Ti₄IrCo (space group P4/mmm, tetragonal), (1 0 1) slab, 11.5 Å film by GGA-PBEsol (remark: doubtful: the cell isn't fully relaxed) → surface energy 2.51 J/m²
InGaWO₆ (space group P4̄2₁m, tetragonal), (1 0 0) slab, 7.0 Å film by mBEEF (remark: doubtful: it includes the strain energy of another functional's geometry) → surface energy 0.82 J/m²
BaAg₂GaGe (space group P4/nmm, tetragonal), (1 0 0) slab, 9.1 Å film by r²SCAN+SOC (remark: doubtful: it includes the strain energy of another functional's geometry) → surface energy 0.81 J/m²
LiLaGe₂ (space group Pnma, orthorhombic), (0 0 1) slab, 16.2 Å film by r²SCAN → surface energy 1.04 J/m²
La4SbSe2S (space group Imma), (110) surface, 9.1 Å film by HISS (remark: doubtful: it includes the strain energy of another functional's geometry) → surface energy 0.49 J/m²
NaMg2InSe4 (space group I-42m), (100) surface, 15.6 Å film by HISS (remark: doubtful: it includes the strain energy of another functional's geometry) → surface energy 0.62 J/m²
Sr₂LaRh (space group R3m, rhombohedral), (112̄0) slab, 10.4 Å film by HSE03 (remark: doubtful: it includes the strain energy of another functional's geometry) → surface energy 0.49 J/m²
Sc5Ag4Zn (space group P4/mmm), (101) surface, 6.6 Å film by r²SCAN+D3(BJ)-ATM → surface energy 1.64 J/m²
HfPd2Ag (space group P4/mmm), (110) surface, 4.8 Å film by HSE12s (remark: doubtful: it includes the strain energy of another functional's geometry) → surface energy 1.34 J/m²
TiTa (space group Cmmm, orthorhombic), (1 0 0) slab, 9.3 Å film by HISS (remark: doubtful: it includes the strain energy of another functional's geometry) → surface energy 2.45 J/m²
Pt₅PdCu₄ (space group P4/mmm, tetragonal), (1 1 0) slab, 7.7 Å film by r²SCAN+SOC (remark: doubtful: it includes the strain energy of another functional's geometry) → surface energy 1.98 J/m²
HgZnSe2 (space group I-42d), (110) surface, 8.3 Å film by r²SCAN → surface energy 0.29 J/m²
Cd₂SnGeAs₄ (space group I4̄2m, tetragonal), (1 0 0) slab, 5.9 Å film by r²SCAN+D3(BJ)-ATM (remark: doubtful: it includes the strain energy of another functional's geometry) → surface energy 0.70 J/m²
MgPd2Ag6 (space group C2/m), (001) surface, 18.0 Å film by r²SCAN-L (remark: doubtful: it includes the strain energy of another functional's geometry) → surface energy 1.03 J/m²
Y₃Se₂S₂ (space group C2/m, monoclinic), (0 0 1) slab, 6.8 Å film by GGA-PBEsol → surface energy 0.54 J/m²
full-Heusler Sr₂AuBi, (1 1 0) slab, 13.9 Å film by r²SCAN+SOC (remark: doubtful: it includes the strain energy of another functional's geometry) → surface energy 0.54 J/m²
Pt₃Ni₇ (space group Pmm2, orthorhombic), (1 1 0) slab, 4.2 Å film by GGA-PBEsol → surface energy 2.08 J/m²
RbAlSbH (space group R3m, rhombohedral), (112̄0) slab, 8.7 Å film by r²SCAN → surface energy 0.39 J/m²
TaW₂Mo₈ (space group C2/m, monoclinic), (1 0 0) slab, 11.2 Å film by HSE (remark: doubtful: it includes the strain energy of another functional's geometry) → surface energy 3.89 J/m²
La₃V₂N₆ (space group I4/mmm, tetragonal), (1 0 1) slab, 3.8 Å film by GGA-PBEsol → surface energy 1.27 J/m²
LiUN2 (space group I41/amd), (001) surface, 11.0 Å film by r²SCAN → surface energy 0.84 J/m²
Pt₅In (space group C2/m, monoclinic), (0 1 0) slab, 8.5 Å film by r²SCAN+SOC (remark: doubtful: it includes the strain energy of another functional's geometry) → surface energy 2.01 J/m²
La₂NSeF (space group C2/m, monoclinic), (1 1 0) slab, 3.8 Å film by HSE (remark: doubtful: the cells may differ in a second way, such as a distortion that only some of them made, so their differences needn't come from the stated change) → surface energy 0.81 J/m²
BaPbCl₄ (space group P4/mmm, tetragonal), (1 0 1) slab, 4.1 Å film by HSE → surface energy 0.18 J/m²